Computed values

crystal & symmetry & case & theory & electronic density of states near the Fermi level (within about 0.4 eV) [states/eV per atom] \\
\hline
Mg2PdAu8 & C2/m & - & DFT (r2SCAN) & 0.263 \\
cubic strontium germanate & Pm$\bar{3}$m & - & DFT (PBEsol) & 0.089 \\
tetragonal ScPt$_{12}$Sn$_{3}$ & P4/mmm & - & r²SCAN+D3(BJ)-ATM & 0.414 \\
monoclinic Nb$_{5}$W$_{2}$Mo$_{5}$ & C2/m & neutral missing Mo atom (VMo) (next to 2 Mo and 6 Nb), 36-atom cell & r²SCAN+SOC & 0.657 \\